In3Al2GaSe6, 2D form / PBEsol+D3(BJ) (remark: doubtful) / VBM depth below vacuum 5.94 eV
GeBi2Te4, 2D form / DFT-r2SCAN (remark: doubtful) / VBM depth below vacuum 5.44 eV
InBr3, 2D form / PBE0@PBE / VBM depth below vacuum 8.52 eV
Ti2N2FBr, 2D form / DFT-PBEsol (remark: doubtful) / VBM depth below vacuum 6.48 eV
HfSSe, 2D form, uniaxial Δa/a_0 = +1.6% at fixed transverse dimensions, with a the shortest lattice vector / DFT-PBE / VBM depth below vacuum 5.80 eV
Sb2Te3, sheet / PBE+D3(BJ) / VBM depth below vacuum 4.89 eV
VSSe, 2D form / PBE+U (remark: doubtful) / VBM depth below vacuum 6.36 eV
GeSnSSe3, 2D form / DFT-r2SCAN (remark: doubtful) / VBM depth below vacuum 5.96 eV
CrOBr, 2D form, strained -1.5% along both in-plane axes / DFT-PBEsol / VBM depth below vacuum 4.99 eV
GaN, 2D form / DFT-r2SCAN / VBM depth below vacuum 5.57 eV
SiP, 2D form, strained +1% along both in-plane axes / LAK / VBM depth below vacuum 6.04 eV
SnGeO2, 2D form, uniaxial Δa/a_0 = +2.4% at fixed transverse dimensions, with a the shortest lattice vector / DFT-r2SCAN / VBM depth below vacuum 5.71 eV
ZrTiSe4, 2D form, strained +1% along both in-plane axes / MS2 / VBM depth below vacuum 5.47 eV
YI3, 2D form, lattice fixed to that of SbI3 / PW91 / VBM depth below vacuum 6.40 eV
SnSSe, sheet / DFT (LDA) (remark: doubtful) / VBM depth below vacuum 6.01 eV
CoIrCl6, 2D form, strained +2.25% along both in-plane axes / HSE03 / VBM depth below vacuum 7.36 eV
W2S3Se, 2D form / DFT-PBE (remark: doubtful) / VBM depth below vacuum 5.29 eV
CdSeMoO6, 2D form, strained +0.5% along both in-plane axes / DFT-PBEsol / VBM depth below vacuum 8.45 eV
ScTeCl, 2D form, uniaxial strain of +1% parallel to the shortest primitive vector / DFT-r2SCAN / VBM depth below vacuum 7.24 eV
GeSe, sheet, +2% biaxial strain in its plane / DFT-PBE / VBM depth below vacuum 4.81 eV
MoSeTe, 2D form / DFT-PBE (remark: doubtful) / VBM depth below vacuum 5.50 eV
InSe, 2D form / DFT-r2SCAN / VBM depth below vacuum 6.22 eV
PtSSe, 2D form / DFT-PBEsol (remark: doubtful) / VBM depth below vacuum 5.63 eV
P2Se3, sheet, -1% uniaxial strain in its plane, at right angles to a shortest lattice vector / DFT-r2SCAN / VBM depth below vacuum 5.63 eV